We ran DFT-LDA on In2BrI (space group Cm) (+1% biaxial strain in the (001) plane) and found that its longest distance from Br to its first shell of neighbours is 3.284 Å and its strain normal to the (001) plane is -1.031 %.
We ran GGA-PBEsol on Li4Cl3Br (space group C2/m) (+3% biaxial strain in the (001) plane) and found that its longest distance from Br to its first shell of neighbours is 2.715 Å and its strain normal to the (001) plane is -1.718 %.
When VAsBr (space group Cmmm) (at 1 GPa) is calculated with GGA-PBEsol, the longest distance from Br to its first shell of neighbours is 2.589 Å and the change in volume is -1.445 %.
We ran PBE+D3(BJ) on Ru2Cl5Br (space group Amm2) and found that its longest distance from Br to its first shell of neighbours is 2.482 Å.
When AgNa4F3Br2 (space group Immm) (+1% uniaxial strain along [010]) is calculated with GGA-PBEsol, the longest distance from Br to its first shell of neighbours is 3.012 Å and the mean transverse strain is -0.191 %.
When Rb3Ge3Br2ClI6 (space group Cm) (+0.75% biaxial strain in the (001) plane) is calculated with GGA-PBEsol, the longest distance from Br to its first shell of neighbours is 2.551 Å and the strain normal to the (001) plane is -0.871 %.
When Cs2ClBr (space group C2/m) (+0.8% biaxial strain in the (001) plane) is calculated with GGA-PBE, the longest distance from Br to its first shell of neighbours is 3.693 Å and the strain normal to the (001) plane is -0.641 %.
We ran GGA-PBE on Cs2Ge2Br3I3 (space group Pmmm) (at 0.5 GPa) and found that its longest distance from Br to its first shell of neighbours is 2.911 Å and its change in volume is -2.323 %.
We ran GGA-PBE on CsGeI2Br (space group Pmmm) and found that its longest distance from Br to its first shell of neighbours is 2.764 Å.
We ran GGA-PBEsol on Cs2Ge2Cl3Br3 (space group Cm) (at 0.5 GPa) and found that its longest distance from Br to its first shell of neighbours is 2.700 Å and its change in volume is -2.861 %.
We ran rev-vdW-DF2 on MnBr2 (space group C2/m) (at 0.5 GPa) and found that its longest distance from Br to its first shell of neighbours is 2.676 Å and its change in volume is -2.258 %.
We ran rev-vdW-DF2 on Pb2AlPd3Br2 (space group Imm2) (at 1.5 GPa) and found that its longest distance from Br to its first shell of neighbours is 2.882 Å and its change in volume is -4.877 %.